{"compound": "Sc2ZrS5", "space_group": "C2/m", "method": "a learned potential, Reuss's bound at 300 K, on a structure that the potential relaxed and DFT didn't", "bulk modulus in the Reuss approximation at 300 K computed with a machine-learned force field [GPa]": 45.2}
{"compound": "Rb6SrF8", "space_group": "Fm-3m", "method": "a learned potential, Reuss's bound at 300 K, on a structure that the potential relaxed and DFT didn't", "bulk modulus in the Reuss approximation at 300 K computed with a machine-learned force field [GPa]": 24.7}
{"compound": "Cu3Mg2TaO6", "space_group": "C2/m", "method": "a learned potential, Reuss's bound at 300 K, on a structure that the potential relaxed and DFT didn't", "bulk modulus in the Reuss approximation at 300 K computed with a machine-learned force field [GPa]": 118.9}
{"compound": "Lu3Au3Sb4", "space_group": "I-43d", "method": "a learned potential, Reuss's bound at 300 K, on a structure that the potential relaxed and DFT didn't", "bulk modulus in the Reuss approximation at 300 K computed with a machine-learned force field [GPa]": 95.8}